Calculated properties

1. orthorhombic TiSn₇O₁₆ (Immm, orthorhombic), O vacancy diffusion, ion charge: -2, path: the easiest: r2SCAN on a learned potential's paths barrier height for migration 1.28 eV
2. rhombohedral CdGa₄As₄S (R3m, rhombohedral), Ga_Cd center: HSE06 (0/+1) level relative to the valence band maximum 1.24 eV, (0/+1) level's depth below the conduction band minimum 0.00 eV